Rb2PtS2 (Immm), -2.4% uniaxial strain along [100] by PBE -> lowest optical phonon at the zone centre (negative if imaginary) 53.78 cm⁻¹, mean electronic relative permittivity 5.232, long-wavelength refractive index (mean over directions) 2.287
ordered InP₀.₅As₀.₅ (#5) by GFN1-xTB (tight binding) -> lowest optical phonon at the zone centre (negative if imaginary) 30.71 cm⁻¹
SnTiS₄ (#164) by LDA -> lowest optical phonon at the zone centre (negative if imaginary) 33.99 cm⁻¹
chalcopyrite AlAgSe₂ by PBE -> lowest optical phonon at the zone centre (negative if imaginary) 28.00 cm⁻¹